DFT results

Formula & Space group & Case & Functional & Result \\
\hline
Nb$_{3}$W$_{5}$ & Im$\bar{3}$m & - & r²SCAN & lattice parameter a 6.423 Å; mass per unit volume 15.02 g/cc; ⟨d$_{NN}$⟩ 2.781 Å \\
TiPd$_{3}$ & I4/mmm & - & r²SCAN & lattice parameter a 3.904 Å; c lattice constant 7.790 Å; mass per unit volume 10.27 g/cc; ⟨d$_{NN}$⟩ 2.757 Å; average distance between Pd and its 12 nearest neighbours 2.758 Å \\
LaY$_{2}$NC$_{2}$ & P$\bar{3}$m1 & +2% biaxial strain in the (0001) plane & r²SCAN & lattice parameter a 3.681 Å; c lattice constant 8.982 Å; mass per unit volume 5.589 g/cc; ⟨d$_{NN}$⟩ 2.574 Å; d$_{min}$(Y–first shell) 2.525 Å; distance from Y to its farthest first-shell neighbor 2.591 Å \\
Ba$_{2}$YTaO$_{6}$ (barium yttrium tantalate) & I4/m & - & HSE06 & lattice parameter a 5.952 Å; c lattice constant 8.466 Å; mass per unit volume 7.091 g/cc; ⟨d$_{NN}$⟩ 2.185 Å \\